Computed values

Calculations on Pt_i in 4H-SiC [No. 186] (4H phase, neutral defect, orientational average) with r2SCAN + T-matrix and Boltzmann transport (remark: this method missed its lab check) yield a lattice contribution to the thermal conductivity at 300 K with 1 × 10¹⁷ defects per cm³ of 422 W/m·K, a phonon heat conductivity for 1 × 10¹⁸ defects per cubic centimetre at 300 K of 381 W/m·K, a lattice thermal conductivity (LTC) with 1 × 10^19 defects/cm^3 at T = 300 K of 251 W/m·K and a lattice thermal conductivity at 300 K for a defect concentration of 1 × 10²⁰ cm⁻³ of 95.3 W/m·K.
With LAK on r2SCAN geometries, we obtain for an In atom (bonded to 6 O; 3.91 Å from the defect) at interstitial H (charge -1; as H on metal; nearest metals Zn at 1.6 Å, In at 1.9 Å, Ga at 2.5 Å, Ga at 3.0 Å and Ga at 3.4 Å) in amorphous indium gallium zinc oxide with an atomic ratio of In:Ga:Zn = 1:1:2 (remark: such values missed their lab check, which had only other elements; a learned potential made the glass; usually not the lowest form at this charge; includes a lasting rearrangement of the glass) a C_Q(¹¹⁵In) of 128 MHz.
With r2SCAN-D4//ωB97X-D3(BJ), we obtain for the pre-reaction complex of the gas-phase ligand exchange WBr5 + TiCl4 → WBr4Cl + TiBrCl3 (spin multiplicity 2) (remark: not checked against measurements; strong spin-orbit coupling is left out) a ΔH_298 with respect to the isolated reactants of -10.4 kJ/mol.
With r2SCAN meta-GGA, we obtain for Y at the coincidence interface of Cu(111) with Ta-terminated trigonal Ta2N(0001) (one solute atom per 0.72 nm², matched at 13:9 surface cells, rotated by 13.9°, Ta2N strained by -1.2% and -1.2%) (remark: not checked against measurements; an idealized interface, with no sites tried inside the Ta2N; the conductor would break within itself first) an E_seg^FS, solute from a bulk substitutional site in Cu to the Cu fracture surface (negative = binding) of -1.69 eV.